First-principles data

LDA predicts that the (10-10) surface of hcp Ag (P63/mmc) (12.4 Å film) (remark: doubtful) has a density of states within about 0.2 eV of the Fermi energy of 0.297 states/eV per atom.

r²SCAN gives AlB2N2P (Imm2) a density of states within about 0.2 eV of the Fermi energy of 0.169 states/eV per atom.